DFT (r2SCAN) predicts that Al2Se2Te (I41md) has a formation energy per atom of -0.88 eV atom⁻¹.
GFN1-xTB (tight binding) gives 4H-germanium carbide a cell volume per atom of 12.4 Å³ per atom.
BEEF-vdW gives YPtAu2 (I4/mmm, tetragonal) a formation energy per atom of -0.77 eV atom⁻¹.
DFT (PBEsol) gives Mg6S2Te3Se (Cm) a mean bond length between the Mg site and its 4 nearest neighbours of 2.644 angstrom.
DFT (PBEsol) gives ZnHOF (Cm) an average high-frequency dielectric constant of 2.804 and a direction-averaged n(0) of 1.674.
HISS predicts that Ru5Ge (P2/m, monoclinic) (+1% strain applied along the [010] axis) has a cell volume per atom of 13.4 Å³ per atom.
DFT (PBEsol) predicts that Ba2Bi3 (C2/m, monoclinic) has a density of states N(E) averaged over approximately E_F ± 0.4 eV of 0.438 states/eV per atom and a highest phonon frequency at q = 0 for the cell used in the calculation of 109.5 1/cm.
hybrid DFT (HSE06) predicts that ZrV2O (Cmmm, orthorhombic) (remark: doubtful: it relaxed to a cell whose proportions differ from the given one's by over 8%) has a calculated E_g of 0.00 eV.
vdW-DF-C09 gives ordered Mg0.5Cd0.25Zn0.25Se0.75S0.25 (Cm, monoclinic) a cell volume per atom of 25.3 Å³ per atom.
r2SCAN0 predicts that Na3Ag3Sb2 (R-3m, rhombohedral) (under uniaxial strain of +2% in the [0001] direction, other dimensions fixed) has a calculated min. direct gap of 1.952 eV, a strain energy of 1.481 meV/atom and an axial stress under uniaxial loading (tensile positive) of 0.887 GPa.
DFT (PBEsol) gives ordered Ta2.5Nb0.5C2 (P4/m, tetragonal) a polycrystalline longitudinal sound velocity of 5.890 km/s, a polycrystalline transverse sound velocity of 3.275 km/s and a θ_D from elastic constants of 476.6 K.
OFR2 gives ordered Ti0.5Zr0.5GeAs (P4mm, tetragonal) a formation energy per atom of -0.69 eV atom⁻¹.
DFT (LDA) gives RbOsF6 (R-3m, rhombohedral) a cell volume per atom of 14.6 Å³ per atom.
DFT (PBEsol) predicts that Ti4LiAg (P4/mmm, tetragonal) has a second-order elastic constant C33 of 81.00 GPa, a second-order elastic constant C44 of 23.68 GPa, a direction-averaged Drude plasma frequency of 2.988 eV, a Drude plasma frequency for light polarized in the basal plane of 2.907 eV, a c-axis Drude plasma frequency of 3.144 eV and a (ρλ)_avg over directions of 17.86 10⁻¹⁶ Ω m².
DFT (r2SCAN) gives half-Heusler ZrNiGe (F-43m) (+3% biaxial strain in the (001) plane) a lowest zone-center optical phonon frequency (negative if imaginary) of 188.0 1/cm, a mean κ_lat (T = 300 K) of 15.64 W/mK, a lattice thermal conductivity perpendicular to the c axis at 300 K of 14.64 W/mK, a c-axis κ_lat at 300 K of 17.63 W/mK and an average lattice thermal conductivity of the isotopically pure crystal at 300 K of 18.21 W/mK.
hybrid DFT (HSE06) predicts that LaRu2In2C (P4/mmm, tetragonal) has a calculated E_g of 0.00 eV.